Q: What does r²SCAN + transition-state theory with r²SCAN vibrations give for the Mo adatom on the Mo/Si-terminated (110) surface of C11b MoSi2 (bulk-truncated surface) (remark: this method missed its lab check on pure metals' adatoms; its lowest form is Mo on Si's site plus Si adatom; uses lower magnetic states in which it wasn't relaxed; this ideal face wouldn't be stable in equilibrium)?
A: The base-10 logarithm of the defect diffusion coefficient (cm²/s) across [-110] at 300 °C is -17.7.